Computed values

| Compound | System | Method | Remark | Segregation energy E_seg relative to the centre of the film (negative if favourable) [eV per La] |
|---|---|---|---|---|
| a free-standing (010) film of 6 cation layers cut from polar orthorhombic (Pca21) HfO2 | polar axis c, 2×1 cell, bare, doped with 1 La for Hf and 1 interstitial H per 53 Å² cell, dopants in the outermost cation layer at the face with the higher vacuum level before doping | LDA on r²SCAN+rVV10 geometries | the same calculation in r2SCAN+rVV10 missed its lab check | -1.804 |
| a free-standing (010) film of 6 cation layers cut from polar orthorhombic (Pca21) Hf0.5Zr0.5O2 | polar axis c, Hf and Zr in alternate planes, 2×1 cell, bare, doped with 2 La for Hf and 1 O vacancy per 53 Å² cell, dopants in the second cation layer | r²SCAN+rVV10 | this method missed its lab check; includes a move of the O vacancy to the surface; the doped film is only metastable with the dopants in the middle | -0.040 |